Calculated properties

compound & space group & functional & Hubbard-I promotion energy of an f electron into empty conduction states [eV] \\
\hline
EuScO$_3$ & R3c, no. 161 & DFT (PBEsol) & 8.1 \\
Eu(OH)$_2$I & P2$_1$/m, no. 11 & DFT (PBEsol) & 8.6 \\
EuBiO4 & P2/c & DFT (PBEsol) & 5.9 \\
YbAu & Pnma, no. 62 & DFT (PBEsol) & 0.1 \\